| Crystal | Symmetry | Case | Theory | Result |
|---|---|---|---|---|
| Sc6NiRu2Ir3 | C2/m | +2% uniaxial strain along [010] | GGA-PBEsol | average volume per atom 16 Å3/atom |
| ZnTe | P6422 | uniaxial [0001] strain of +0.75% | r²SCAN | elastic strain energy 0.330 meV atom⁻¹; uniaxial normal stress (compression negative) 0.552 GPa |